DFT-r2SCAN predicts that SmAuSn (space group No. 186) has an average phonon frequency of the Sm atoms of 105 cm-1, an average phonon frequency of the Au atoms of 76 cm-1 and an average phonon frequency of the Sn atoms of 127 cm-1.

r2SCAN+rVV10 gives Ca5In2Sb6 (space group Pbam) an average phonon frequency of the Ca atoms of 151 cm-1, an average phonon frequency of the In atoms of 112 cm-1 and an average phonon frequency of the Sb atoms of 103 cm-1.

DFT-r2SCAN predicts that CdBeSe<sub>2</sub> (space group No. 122) has an average phonon frequency of the Cd atoms of 102 cm-1, an average phonon frequency of the Be atoms of 439 cm-1 and an average phonon frequency of the Se atoms of 158 cm-1.

DFT-r2SCAN predicts that MoAl5 (space group P6322) has an average phonon frequency of the Mo atoms of 191 cm-1 and an average phonon frequency of the Al atoms of 276 cm-1.

DFT-r2SCAN predicts that barium iridium trioxide (space group No. 15) has an average phonon frequency of the Ba atoms of 102 cm-1, an average phonon frequency of the Ir atoms of 174 cm-1 and an average phonon frequency of the O atoms of 373 cm-1.

DFT-r2SCAN gives Li<sub>2</sub>EuSiO<sub>4</sub> (space group No. 152) an average phonon frequency of the Li atoms of 438 cm-1, an average phonon frequency of the Eu atoms of 107 cm-1, an average phonon frequency of the Si atoms of 579 cm-1 and an average phonon frequency of the O atoms of 459 cm-1.

DFT-r2SCAN gives Na<sub>2</sub>Sb<sub>4</sub>O<sub>7</sub> (space group No. 15) an average phonon frequency of the Na atoms of 190 cm-1, an average phonon frequency of the Sb atoms of 160 cm-1 and an average phonon frequency of the O atoms of 408 cm-1.

r2SCAN+rVV10 predicts that Ba(SCN)Cl·H<sub>2</sub>O (space group No. 62) has an average phonon frequency of the Cl atoms of 144 cm-1.

r2SCAN+rVV10 predicts that KNiPS<sub>4</sub> (space group No. 136) has an average phonon frequency of the K atoms of 103 cm-1, an average phonon frequency of the Ni atoms of 211 cm-1, an average phonon frequency of the P atoms of 414 cm-1 and an average phonon frequency of the S atoms of 252 cm-1.

DFT-r2SCAN predicts that YRhF6 (space group R-3) has an average phonon frequency of the Y atoms of 188 cm-1, an average phonon frequency of the Rh atoms of 261 cm-1 and an average phonon frequency of the F atoms of 303 cm-1.

r2SCAN+U predicts that CaFeO<sub>2</sub>Cl (space group No. 12) has an average phonon frequency of the Ca atoms of 202 cm-1, an average phonon frequency of the Fe atoms of 258 cm-1, an average phonon frequency of the O atoms of 430 cm-1 and an average phonon frequency of the Cl atoms of 147 cm-1.

DFT-r2SCAN predicts that Ba4RhO6 (space group R-3c) has an average phonon frequency of the Ba atoms of 103 cm-1, an average phonon frequency of the Rh atoms of 232 cm-1 and an average phonon frequency of the O atoms of 329 cm-1.